## initially adsorbate-free Pt(111) slab with Cl added at an areal density of 1.2 nm⁻², recoil ejection of Cl from the surface, 3.014 eV Cl recoil perpendicular to and away from the surface, outermost site, 3 Cl–Pt surface bonds, cell area 0.80 nm², 0 K, one run
r2SCAN molecular dynamics results
magnetisation integrated within the Cl's atomic spheres at t = 14.49 fs: 0.05 μ_B
magnetisation integrated within the Cl's atomic spheres at t = 27.71 fs: 0.09 μ_B
magnetisation integrated within the Cl's atomic spheres at t = 47.81 fs: 0.25 μ_B
magnetisation integrated within the Cl's atomic spheres at t = 73.92 fs: 0.45 μ_B
magnetisation integrated within the Cl's atomic spheres at t = 105.18 fs: 0.52 μ_B